formula, symmetry, system, method, remark, E_f [eV/atom], expt.
HfNbN2, P-6, -, PET-OMat-S (machine-learned potential), -, -1.36, -
BP, P-6m2, -, PBE+D3(BJ), -, 0.79, "BP (cubic, F-43m): formation enthalpy = -27.6 kcal/mol (298 K)"
ScRuP, P-62m, -, PBE, doubtful: it includes the strain energy of another functional's geometry, -1.20, -
Sn2Pb3Se4Te, I4mm, -, PBE, doubtful: it includes the strain energy of another functional's geometry, -0.46, -
CoPtMnNi, P4mm, -, PBEsol, doubtful: it includes the strain energy of another functional's geometry, 0.04, -
BaSrAs4O12, P2/m, -, PBEsol, -, -1.82, -
Mg3Zn3Ga4N8, C2, -, PET-OMat-S (machine-learned potential), -, -0.29, -
Pb2Zn2SeTe3, Pmmm, -, MACE-MPA-0 (machine-learned potential), -, -0.25, -
InAl3O6, R-3, "R3 ordering, 12% unlike pairs", PBEsol, -, -2.69, -
CdCrO2, Cmmm, -, PBE, -, -1.09, -
LuScF6, P-3m1, -, PBE, -, -3.97, -
Mo2S3Se, Cm, -, optB86b-vdW, doubtful: it includes the strain energy of another functional's geometry, -0.96, -
In2GaAlO6, Cm, -, PBE+D3(BJ), doubtful: it includes the strain energy of another functional's geometry, -1.92, -
In7GaNSb7, Cm, -, PBE, doubtful: it includes the strain energy of another functional's geometry, 0.02, -
Y2PbZrO6, R32, -, PBEsol, -, -2.87, -
In3Ga2BN6, P3m1, -, PET-OMAD-S (machine-learned potential), -, -0.10, -
In2Ga2P3As, R3m, -, r²SCAN, -, -0.39, -
In3Li5O4, C2/m, -, WC, -, -1.22, -
Hf2ZrTiO8, C222, -, PBE, -, -3.40, -
Ba2LaNa3O6, P4/mmm, -, PBE, doubtful: it includes the strain energy of another functional's geometry, -1.90, -
FeNi7, C2/m, -, PET-OMat-S (machine-learned potential), -, -0.04, -
barium bismuthate, Pm-3m, -, PBE, -, -1.80, -
HfVNi6, P-6m2, -, PBEsol, -, -0.36, -
V2InC, P63/mmc, -, SevenNet-l3i5 (machine-learned potential), -, -0.39, -
Ti3CN, R-3, -, PBE, -, -1.21, -
ZrTaCSi, R3m, -, SevenNet-0 (machine-learned potential), -, -0.69, -
niobium dioxide, I41/amd, -, revPBE, doubtful: it includes the strain energy of another functional's geometry, -2.37, "NbO2 (α, I41/a): formation enthalpy = -795.3 kJ/mol (298 K)"
In2AlAsSb2, P3m1, -, PBEsol, -, -0.13, -
Li4BN2Cl, P4/mmm, -, PBE, -, -0.88, -
Ga3AlAs4, Cc, -, PET-OMat-S (machine-learned potential), -, -0.36, -
Sc2AlGaN4, P-1, "P-1 ordering, 80% unlike pairs", PBEsol, doubtful: it includes the strain energy of another functional's geometry, -1.33, -
Sc3Ti2N3O4, I-4m2, -, LAK, doubtful: it includes the strain energy of another functional's geometry, -2.40, -